BaTe₂ [I4/mcm]
functional: r²SCAN
cell volume per atom: 39.5 Å3/atom

C₂Ge₂Si₃Ta [Cmm2]
functional: r²SCAN
cell volume per atom: 15.6 Å3/atom